Computed values

cubic Zn2ZrSc [#225], neutral Zn-on-Sc antisite, vs. pure elements, 32 atoms/cell / HSE (remark: doubtful: it includes the strain energy of another functional's geometry) / defect formation energy 0.78 eV
Nb2Co2GaBi [I-42d], neutral Co vacancy, 24-atom cell, from the pure elements / r²SCAN+rVV10 / defect formation energy 2.44 eV